Task: estimate the PW91 result for rhombohedral BiFeO3 (R3c) (+1.6% uniaxial strain along [0001]) (remark: not the ground state).
Answer: magnetic moment 0.77 μ_B/atom
Measurements on BiFeO3 (perovskite) find a saturation moment per atom of 0.01 μB (in a saturating field, 5 K, weak ferromagnetism of canted antiferromagnet, epitaxial film, SQUID magnetometry).

Q: What does revTPSS give for Fe5Pt3 (No. 229)?
A: The magnetic moment is 2.02 μ_B/atom.